Calculated properties

r2SCAN+rVV10 gives a Ca_Ga center in GaSb a nearest-neighbor Ca-Sb distance (charge state -1) of 2.94 angstrom and a calcium displacement from the lattice site in the -1 charge state of 2.26 angstrom. DD-RSH-CAM predicts that C on Se's site in MgZn3Se4 [P-43m] (an ordered alloy) has a nearest-neighbor C-Se distance (charge state +1) of 1.95 angstrom, a carbon displacement from the lattice site in the +1 charge state of 1.27 angstrom, a nearest-neighbor C-Zn distance (charge state 0) of 2.08 angstrom, a carbon displacement from the lattice site in the 0 charge state of 0.12 angstrom, a nearest-neighbor C-Zn distance (charge state -1) of 2.01 angstrom and a carbon displacement from the lattice site in the -1 charge state of 0.11 angstrom. r2SCAN meta-GGA gives F diffusion along the Σ17 (530)[001] symmetric tilt grain boundary in bcc W (remark: this method missed its lab check) a ΔE for moving the solute from its most stable bulk W site to the segregation site (negative = downhill) of -3.09 eV. r2SCAN meta-GGA predicts that C on O's site next to interstitial K in alpha-quartz SiO2 [P3221] (net spin 2 μB at charge +1 and 1 μB at charge 0, in a metastable form at charge +1) (remark: such energies were too low in their lab check) has a vertical transition energy for radiative electron capture, initial charge state +1 of 4.03 eV and a vertical hole photoionization energy of the defect in charge state +1 of 2.58 eV. r2SCAN meta-GGA gives an H atom (of a hydroxyl; nearest O at 0.968 and 2.21 Å; its O has Ga at 1.91 Å (which has 5 O), Ga at 1.98 Å (6 O)) at interstitial H (charge -1; as a hydroxyl; nearest metals Ga at 2.4 Å, Ga at 2.6 Å, Ga at 2.8 Å, Ga at 2.8 Å and Ga at 2.9 Å) in amorphous Ga2O3 (remark: such values missed their lab check, which had only other elements; a learned potential made the glass; metals trap two of the electrons) a C_Q(²H) of 0.287 MHz and a quadrupolar asymmetry parameter η_Q of 0.04. HSE06 on r2SCAN geometries predicts that heavily Te-doped Si3Ge (P-4m2) with 3.12% substitution on the Ge sublattice (3.8×10²⁰ cm⁻³) (long-range-ordered alloy, regularly spaced neutral dopants, constrained to the pristine r2SCAN cell, no SO coupling) (remark: not checked against measurements; the mass is rough, as the band is strongly mixed) has a band velocity at E_F normalised to the undoped value after correction for band folding by the dopant array of 0.98. r2SCAN+rVV10 predicts that a reconstructed hydroxylated tetragonal SrTiO3(001), SrO-terminated, with OH bridging two Sr and lattice OH, after adsorbing 0.8 HF per nm² (periodic surface cell, 1.21 nm² in area) (remark: a rebuilt layer, which a real surface needn't reach) has a mean QTAIM (Bader) atomic charge in the starting surface, surface O subsequently bonded to 1 added H of -1.33 e, a post-modification mean Bader charge of surface O bound to 1 added H of -1.25 e, a d_bb(O–Sr), mean over intact back bonds, before modification, surface O bonded to 1 added H of 2.537 angstrom and a post-modification average O–Sr back-bond distance (unbroken bonds) at surface O sites with 1 added H of 2.632 angstrom. CCSD(T)//ωB97X-D3(BJ) gives the gas-phase dissociative electron attachment e⁻ + Nb(NtBu)Br → Nb(NtBu) + Br⁻ (remark: not checked against measurements; some of this molecule's thresholds have a large triples correction) an E_th (thermochemical, 0 K) of 0.86 eV.